When interstitial Zn in zinc-blende GaP (space group F-43m) (charge +2) is calculated with PBEsol, the nearest-neighbor Zn–P distance (4 P atoms) is 2.41 Å, the spring constant along the Zn–P axis for each of the 4 nearest P atoms is 3.5 eV/Å², the nearest-neighbor Zn–Ga distance (6 Ga atoms) is 2.84 Å and the spring constant along the Zn–Ga axis for each of the 6 nearest Ga atoms is 1.8 eV/Å².